{"formula": "Ti2CrCo", "sg": "P4/mmm", "case": "(110) facet, 4.2 Å film", "xc": "DFT-PBEsol", "work function [eV]": 4.1}
{"formula": "V11Co", "sg": "Immm", "case": "(001) surface, 18.4 Å film", "xc": "EV93", "work function [eV]": 4.3}
{"formula": "MgYNiCu", "sg": "F-43m", "case": "(110) facet, 4.6 Å film", "xc": "DFT-r2SCAN", "work function [eV]": 2.8}
{"formula": "MgInBi", "sg": "F-43m", "case": "(110) facet, 12.4 Å film", "xc": "DFT-HSE06", "remark": "doubtful", "work function [eV]": 3.8}